bare C54-TiSi2(001), surface Ti atom (bonded to H and 8 Si, and to Ge of the adsorbate; level with the adsorbate-free surface's top heavy atom) beside reacted GeH4 (split into GeH3 (on Si and Ti) and H (on Si and Ti)), coverage 0.64 per nm² / r²SCAN ΔSCF on r²SCAN+rVV10 geometries (remark: its lab check passed, but had no case like this; the thin slab distorts; the surface is metastable, as it has a lower form; its calibration, in a metal, may not carry over; other products may be lower) / Ti 2p3/2 binding energy (referenced to the Fermi level, calibrated to one measured line) 453.72 eV